Task: estimate the harmonic transition-state theory on optB88-vdW//rev-vdW-DF2 result for the reaction Al(CH3CH(CH2)CH3)(Me-amd)* → Al(CH3CH(CH2)CH3)* + Me-amd* on Al-terminated RuAl(100) (Me-amd: N,N'-dimethylacetamidinate) (remark: the same calculation in rev-vdW-DF2 missed its lab check on barriers; a lower minimum than the products' lies just after the saddle).
Answer: log10(k_rev/s⁻¹) at 300 °C, per site at unit coverages 11.1